Compound & Space group & System & Functional & Total spin population on the C atoms [electrons] & Total spin population on the Si atoms [electrons] & Total spin population on the V atoms [electrons] \\
\hline
4H-SiC & P63mc & Si on C's site next to vanadium (V, which isn't a vacancy) on Si's site, 4H polytype, charge +2, spin 1/2, on the hexagonal site of C and the hexagonal site of Si, about Cs symmetry & PBEsol on HSE06 geometries & 0.15 & 0.12 & 0.73 \\